{"compound": "BiBr3", "space_group": "Cmcm", "method": "HSE06+D3", "theoretical energy gap [eV]": 2.91}